Computed values

Formula & Space group & Method & Remark & Result \\
\hline
manganese tetraboride(101) slab & Pnnm & r2SCAN & on (101), nearest to B & kinetic barrier to dissociation of surface-bound H$_2$O with the r2SCAN meta-GGA 0.24 eV; E$_{TS}$ for H$_2$O dissociation in r2SCAN -0.072 eV \\
LaNiSb & P63/mmc & r²SCAN+rVV10 & - & magnetization M 0.00 Bohr magnetons per atom \\
Mn$_2$Ga$_3$ & I4/mmm & r2SCAN & - & maximum atomic magnetic moment μ$_{max}$ 3.29 μB; magnetization 0.00 T; absolute DOS spin polarization at E$_F$ 0.00 %; magnetic energy difference ΔE = E$_{other}$ − E$_{FM}$ (lowest-energy other order) -35 meV per magnetic atom \\
perovskite neodymium manganite(301) slab & - & r2SCAN & may be polar & surface energy σ 1.25 J m⁻² \\
YTi$_4$N$_5$(10$\bar{1}$7) slab & R$\bar{3}$m & r2SCAN & - & surface energy σ 1.52 J m⁻² \\
YPd2O4 & I41/a & r2SCAN & - & ΔH$_f$ -1.81 eV atom⁻¹ \\
CaCe$_2$P$_3$ & P$\bar{3}$m1 & r2SCAN & - & volume 25.2 Å^3/atom \\
Zr$_3$Co & P$\bar{3}$m1 & r2SCAN & the magnetic order is undecided & magnetization M 0.00 Bohr magnetons per atom \\